DFT results

B3LYP gives Rb2PtSe2 in Immm (+1.2% biaxial strain in the (100) plane) a lowest optical phonon at the zone centre (negative if imaginary) of 42.88 cm⁻¹.
GGA-PBEsol predicts that InY4Zn2Al in R-3m has a lowest optical phonon at the zone centre (negative if imaginary) of 78.75 cm⁻¹, a resistivity from phonons at 300 K (in the basal plane) of 49.68 μΩ cm, a resistivity from phonons at 300 K (along c) of 69.61 μΩ cm, an electron-phonon coupling constant λ of 0.263 and an electrons' mean free path at 300 K of 5.910 nm.
SevenNet-0 (machine-learned potential) gives Sr3AsP in Pmmn a lowest optical phonon at the zone centre (negative if imaginary) of -58.48 cm⁻¹.
HSE predicts that Zr3Si4C7 in R3m has a lowest optical phonon at the zone centre (negative if imaginary) of -46.38 cm⁻¹.
HSE gives Co3Ni in Pm-3m (at 3 GPa) a lowest optical phonon at the zone centre (negative if imaginary) of 197.3 cm⁻¹.
MACE-MPA-0 (machine-learned potential) gives MgZn3S3Te in Pmn21 a lowest optical phonon at the zone centre (negative if imaginary) of 56.81 cm⁻¹.
r2SCAN+D3(BJ) predicts that monoclinic ScBrI2 in P2_1/m, no. 11 has a lowest optical phonon at the zone centre (negative if imaginary) of 34.40 cm⁻¹, a mean electronic relative permittivity of 4.351 and a long-wavelength refractive index (mean over directions) of 2.086.
SevenNet-0 (machine-learned potential) gives cubic VPd2Al in Fm-3m, no. 225 (with the lattice vectors of VNi2Al) a lowest optical phonon at the zone centre (negative if imaginary) of 199.0 cm⁻¹.
LDA predicts that hexagonal LaZnSi in P-6m2, no. 187 (biaxially strained by +3% in the (0001) plane, cell otherwise fixed) has a lowest optical phonon at the zone centre (negative if imaginary) of 101.0 cm⁻¹.
LDA gives orthorhombic Ag2GeTe2Se in Cmc2_1, no. 36 a lowest optical phonon at the zone centre (negative if imaginary) of 23.95 cm⁻¹.
GGA-PBEsol predicts that tetragonal LiLa2CuO2S2 in P-4m2, no. 115 ((100)-plane biaxial strain: -0.8%) has a lowest optical phonon at the zone centre (negative if imaginary) of 76.38 cm⁻¹, a mean electronic relative permittivity of 6.589 and a long-wavelength refractive index (mean over directions) of 2.567.
r²SCAN gives In7As2Sb5 in R3m (+0.75% uniaxial strain along [11-20]) a lowest optical phonon at the zone centre (negative if imaginary) of 21.27 cm⁻¹.
optB88-vdW predicts that Z-phase TaCrN ((001)-plane biaxial strain: +1.5%) has a lowest optical phonon at the zone centre (negative if imaginary) of 103.9 cm⁻¹.
GGA-PBEsol gives gamma-WO3 a lowest optical phonon at the zone centre (negative if imaginary) of 26.29 cm⁻¹.
r²SCAN predicts that orthorhombic Sn2V2CGe3 in Pmm2, no. 25 (with the lattice vectors of Sn2Si2CGe3) (remark: doubtful) has a lowest optical phonon at the zone centre (negative if imaginary) of -38.26 cm⁻¹.
r²SCAN gives stannite Cu2ZnSnS4 (+2.25% [100] uniaxial strain) a lowest optical phonon at the zone centre (negative if imaginary) of 73.66 cm⁻¹.